DFT results

According to GGA-PBE, a 2D form of BiCl3 (bismuth(III) chloride) has an EA of 4.62 eV.
At the PBE+D4 level, a 2D form of InS (indium(II) sulfide) shows an EA of 4.72 eV.